clean RuAl(110), surface Ru atom (bonded to 6 Al and 4 Ru, and to C of the adsorbate; 0.1 Å above the adsorbate-free surface's top heavy atom; one of 2 alike) beside intact adsorbed CoCp(CO)2, coverage 1.00 per nm²; r2SCAN+rVV10; distance from Ru to its nearest bonded Al neighbour 2.58 Å; length of the longest ruthenium–aluminum bond 2.71 Å; length of the shortest ruthenium–ruthenium bond 2.94 Å; largest bond length d(Ru–Ru) 3.06 Å; bond length between surface Ru and adsorbate C 1.97 Å